compound; case; functional; remark; infrared intensity (per cell, summed over both in-plane directions) [km/mol]
α-cristobalite SiO2(101) with 4.9 single silanols per nm²; "band of the bend of OH bonded to Si (mixed with the motion of the slab's own bonds; the higher in wavenumber of 2 such; 3 modes per cell) at the reacting site before the step Mo(CO)6 → Mo(CO)5* + CO, 1.6 nm² cell"; DFT (PBEsol); "not checked against measurements; rough, from few k-points"; 250
pristine Si(001)(2×1); band of the bend of SiH bonded to three Si (2 modes per cell) at the reacting site after the step SiH2Cl2(g) → SiHCl2* + H* (at the two atoms of one dimer (bare Si and bare Si)), 2.4 nm² cell; DFT (PBEsol); "not checked against measurements; the product may have lower forms; rough, from few k-points"; 510